Calculated properties

Crystal; Space group; Theory; Mean distance from the Ag site to its first shell of neighbours [Å]
Ag₂H₂OTe; Pm, no. 6; DFT (PBEsol); 2.489
Ag₂HfWO₆; C2, no. 5; DFT (PBE); 2.757